Calculated properties

| Crystal | Symmetry | Method | Result |
|---|---|---|---|
| Au3Al | C2/m | r2SCAN | R(450 nm) 60 %; R(550 nm) 61 %; R(633 nm) 69 %; R(650 nm) 71 % |
| ZrCoPdAl | F-43m | r2SCAN | unscreened free-carrier plasma energy ħω_p 3.57 eV; energy of the lowest plasmon mode 15.12 eV; absorptance averaged over the solar spectrum in the opaque limit 51 %; luminous transmittance of a 10 nm thick film 24 %; average interband ε₂ between 800 and 2500 nm 23 |
| TaIrB | No. 51 | r2SCAN | unscreened free-carrier plasma energy ħω_p 3.13 eV; unscreened plasma energy (minimum over polarisation directions) 1.76 eV; absorptance averaged over the solar spectrum in the opaque limit 44 %; luminous transmittance of a 10 nm thick film 20 %; width of the hyperbolic region 0.00 eV; average interband ε₂ between 800 and 2500 nm 36 |
| CsEu(SO<sub>4</sub>)<sub>2</sub> | No. 147 | r2SCAN | hole effective mass in the ab plane 9.4 m₀ |
| GaVMoO<sub>6</sub> | No. 102 | HSE06 | theoretical energy gap 1.8 eV |
| CsNiPdF<sub>5</sub> | No. 74 | r2SCAN+U | total magnetic moment per atom 0.0 μB per atom |
| cubic Laves phase HfCo<sub>2</sub> | - | r2SCAN | occupation n_5d per Hf atom 3.2; barycentre of the filled part of the Hf 5d band referenced to the Fermi energy -2.81 eV; occupation n_3d per Co atom 7.8; barycentre of the filled part of the Co 3d band referenced to the Fermi energy -2.53 eV |
| Cs<sub>2</sub>ReOCl<sub>5</sub> | No. 107 | r2SCAN+rVV10 | electron band mass 4.90 m₀ |
| La<sub>2</sub>MgNi<sub>3</sub>P<sub>4</sub> | No. 115 | r2SCAN | average interband ε₂ between 800 and 2500 nm 23 |
| CaInSn | No. 14 | r2SCAN | interband ε<sub>2</sub> at 3 eV 16; interband ε<sub>2</sub> at 5 eV 4.3 |
| LiGaV<sub>4</sub>O<sub>8</sub> | No. 82 | r2SCAN+U | V<sub>zz</sub>(Li) -0.011 ×10²¹ V/m²; lithium electric field gradient (EFG) asymmetry parameter 0.96; magnitude of the Li quadrupole coupling constant 0.011 MHz; max. NQR freq. (Li) 0.006 MHz; V<sub>zz</sub>(Ga) 0.21 ×10²¹ V/m²; gallium electric field gradient (EFG) asymmetry parameter 0.66 |
| Y2NpO6 | P42/mnm | r2SCAN+U | average QTAIM charge of Y 2.27 e; average QTAIM charge of Np 2.87 e; average QTAIM charge of O -1.24 e |
| K<sub>2</sub>Y<sub>2</sub>Sb<sub>2</sub>S<sub>9</sub> | No. 32 | r2SCAN | occupation n_3p per K atom 6.0; DOS-weighted average of E − E<sub>VBM</sub> over occupied K 3p states -13.47 eV; occupation n_4d per Y atom 1.8; occupation n_5s per Sb atom 1.8; DOS-weighted average of E − E<sub>VBM</sub> over occupied Sb 5s states -8.27 eV; occupation n_5p per Sb atom 2.4 |
| YPd<sub>4</sub>Au<sub>7</sub> | No. 2 | r2SCAN | distance between the nearest palladium and gold atoms 2.82 Å; Au–Au nearest-neighbor distance 2.84 Å; distance between the nearest yttrium and palladium atoms 2.87 Å |
| HfF<sub>4</sub> | No. 84 | r2SCAN | bulk modulus B<sub>0</sub> 114 GPa |
| SnTaO<sub>3</sub> | No. 5 | HSE06 | theoretical energy gap 0.1 eV |